Calculated properties

low-density a-InGaZnO₄ model with ρ = 5.53 g·cm⁻³, O atom (bonded to 1 Ga and 3 Zn; 3.63 Å from the defect) at an O vacancy (charge +2; the missing O was bonded to 1 Ga and 2 Zn; nearest metals Zn at 2.2 Å, Ga at 2.3 Å, Zn at 2.5 Å, Zn at 3.1 Å and Ga at 3.7 Å); DFT-r2SCAN (remark: such values missed their lab check; a learned potential made the glass); ¹⁷O quadrupolar coupling constant C_Q: 1.91 MHz; η (EFG): 0.38